Calculated properties

crystal  case  functional  remark  highest filled level relative to the wurtzite film's (aligned at the anions) [eV]  lowest empty level relative to the wurtzite film's (aligned at the anions) [eV]
layered hexagonal (held flat) GaN with Mg on 8.33% of the cation sites and Zr on 8.33% of the cation sites  clamped to the wurtzite phase's (0001) plane at +2% biaxial strain, one quasi-random Ga40Mg4Zr4N48 cell  HSE06 on r2SCAN+rVV10 geometries  not checked against measurements  0.50  0.28